{"formula": "Ga3GeCN3", "sg": "Pm", "case": "on the lattice of Ga3SiCN3", "xc": "HSE06+BSE", "index of refraction n at a wavelength of 589 nm accounting for electron-hole attraction": 2.546}
{"formula": "LaH2I", "sg": "P-3m1", "case": "+3.6% shear strain between [11-20] and [0001]", "xc": "PET-MAD-S 1.6+D3(BJ) (machine-learned potential)", "remark": "without LO-TO splitting", "highest phonon wavenumber at q = 0 (without LO–TO splitting) [cm^-1]": 1027}
{"formula": "BaSbAs", "sg": "Amm2", "xc": "HSE06", "ΔHf [eV atom⁻¹]": -0.88}
{"formula": "Al6 Cu1 Zn2", "sg": "P-62m", "xc": "r²SCAN", "volumetric mass density [g/cm³]": 4.359, "mean nearest-neighbor separation [angstrom]": 2.587, "a [angstrom]": 7.197, "unit-cell parameter c [angstrom]": 3.025, "⟨dNN⟩ (Cu site, 9-fold coordination) [angstrom]": 2.567}
{"formula": "SrSnTe2", "sg": "R-3m", "xc": "rSCAN", "calculated bandgap [eV]": 1.45}
{"formula": "Ca1 Ge2 Mg1 Rh2", "sg": "P-3m1", "xc": "PBEsol", "lowest zone-center optical phonon frequency (negative if imaginary) [cm^-1]": 107.6, "basal-plane resistivity due to electron-phonon scattering at 300 K [μΩ·cm]": 15.26, "ρc (phonon-limited, 300 K) [μΩ·cm]": 49.77, "electron-phonon coupling constant λ": 0.415, "mean free path of electrons at 300 K [nm]": 7.235}
{"formula": "RbK2ScBr6", "sg": "R3", "xc": "vdW-DF2", "calculated smallest direct gap [eV]": 3.143}
{"formula": "As1 Cs1 H1 Na1", "sg": "P3m1", "xc": "PBEsol", "ΔHf [eV atom⁻¹]": -0.36}
{"formula": "C2 P1 Sb1 Ti4", "sg": "P-6m2", "xc": "AM05", "electronic DOS in a window of about ±0.2 eV centered on the Fermi energy [states/eV per atom]": 0.496}
{"formula": "9R-BaSiO3", "case": "-1.5% uniaxial strain along [1-100]", "xc": "rigid-ion Morse (force field)", "ΔE vs. the undeformed cell [meV per atom]": 1.407, "longitudinal stress in uniaxial tension (+) or compression (−) [GPa]": -2.481}
{"formula": "Al2 Lu3 O2 Y3", "sg": "Fmmm", "xc": "MACE-MPA-0 (machine-learned potential)", "compression modulus [GPa]": 80}
{"formula": "LiYAuTl", "sg": "F-43m", "xc": "PBEsol", "average volume per atom [A^3/atom]": 19.7}
{"formula": "Si-III", "case": "+3% uniaxial strain along [001]", "xc": "MACE-MPA-0 (machine-learned potential)", "ΔE vs. the undeformed cell [meV per atom]": 5.857, "longitudinal stress in uniaxial tension (+) or compression (−) [GPa]": 3.435}
{"formula": "hexagonal VSi2", "case": "+2.25% shear strain between [11-20] and [1-100]", "xc": "HSE12s", "electronic DOS in a window of about ±0.2 eV centered on the Fermi energy [states/eV per atom]": 0.373, "ΔE vs. the undeformed cell [meV per atom]": 3.497, "shear stress [GPa]": 4.079}
{"formula": "Ag1 Pt1 Ru1 Ti1", "sg": "Pmmm", "xc": "r²SCAN", "average volume per atom [A^3/atom]": 15.0}
{"formula": "Ti2ZrVGe2", "sg": "P-4m2", "xc": "PET-OMat-S (machine-learned potential)", "average volume per atom [A^3/atom]": 16.9}